DFT results

bare C54-TiSi2(001), surface Ti atom (bonded to 8 Si, and to F of the adsorbate; 0.1 Å above the adsorbate-free surface's top heavy atom; one of 2 alike) beside reacted F2 (split into 2 × F (on Ti)), coverage 0.64 per nm²; PBEsol ΔSCF on r2SCAN+rVV10 geometries (remark: its lab check passed, but had no case like this; the thin slab distorts; the surface is metastable, as it has a lower form; other products may be lower); core-level Ti 2p3/2 binding-energy shift (relative to the substrate's own line) 1.09 eV
pristine TiN(100), surface Ti atom (bonded to 5 N, and to O of the adsorbate; 0.2 Å above the adsorbate-free surface's top heavy atom) beside intact adsorbed MeCHO, surface coverage 0.86 nm⁻²; r2SCAN ΔSCF on r2SCAN+rVV10 geometries (remark: its lab check passed, but had no case like this); core-level Ti 2p3/2 binding-energy shift (relative to the substrate's own line) 0.77 eV; initial-state part of the Ti 2p3/2 shift (relative to the substrate's own line) 0.59 eV; final-state (screening) part of the Ti 2p3/2 shift (relative to the substrate's own line) 0.18 eV